At the LDA level, ordered Cd0.4Zn0.6S0.6Se0.4 (R3m) shows a calculated band gap Eg of 1.0 eV.